Formula & Space group & Method & Remark & Alloy formation enthalpy from the Imm2 parent compounds Ga$_{3}$PAs$_{2}$ and Al$_{3}$PAs$_{2}$ [meV per atom] \\
\hline
Al$_{2}$GaPAs$_{2}$ & Imm2, #44 & r2SCAN meta-GGA & doubtful: it includes the strain energy of another functional's geometry & 6.746 \\